Calculations on a (110)-oriented surface of BaPdCuGa₂ in P4/nmm, tetragonal (film 4.4 angstroms in thickness) with LDA (remark: doubtful: it includes the strain energy of another functional's geometry) yield a surface energy of 0.98 J/m^2. With HSE06, we obtain for the (100) surface of Rh3CuGa4 in I4/mmm (6.0 Å film) (remark: doubtful: it includes the strain energy of another functional's geometry) a surface energy of 1.43 J/m^2. Calculations on the (001) surface of Mo in Pm-3n (10.6 Å film) with PET-MAD-S 1.6 (machine-learned potential) yield a surface energy of 2.95 J/m^2. In the lab, Mo (bcc, Im-3m) shows a mean surface energy of 2.2 J/m². With PBEsol+D3, we obtain for a (100)-oriented surface of CuInS₂ in Pnma, orthorhombic (film 19.2 angstroms in thickness) (remark: doubtful: it includes the strain energy of another functional's geometry) a surface energy of 0.76 J/m^2. Calculations on a (110)-oriented surface of MnRuNiAl in F4̄3m, cubic (film 8.2 angstroms in thickness) with HSE06 (remark: doubtful: it includes the strain energy of another functional's geometry) yield a surface energy of 2.11 J/m^2. With r2SCAN, we obtain for a (001)-oriented surface of Cr₃Co in Cmcm, orthorhombic (film 4.0 angstroms in thickness) (remark: doubtful: it includes the strain energy of another functional's geometry) a surface energy of 2.79 J/m^2. Calculations on a (112̄0)-oriented surface of WAlN₂ in P3m1, trigonal (film 6.0 angstroms in thickness) with PET-OMAD-S (machine-learned potential) yield a surface energy of 1.79 J/m^2. With WC, we obtain for a (010)-oriented surface of ZrCoGe in Pnma, orthorhombic (film 3.9 angstroms in thickness) (remark: doubtful: it includes the strain energy of another functional's geometry) a surface energy of 2.30 J/m^2.